Computed values

Calculations on B2PN (R3m) with RPA@r²SCAN yield an enthalpy of formation of -0.33 eV/atom.
Calculations on Cs₃Au₃P₂ (R3̄m) with SCAN+rVV10 yield an atomic volume of 31.6 Å^3/atom.
Calculations on HfSnSSe3 (P3m1) (at 1.5 GPa) with rVV10 (remark: without LO-TO splitting) yield an ω_max(Γ) of 284 cm-1.
Calculations on ScRhCuAl (F4̄3m) with DFT-PBEsol (remark: without LO-TO splitting) yield an ω_max(Γ) of 291 cm-1.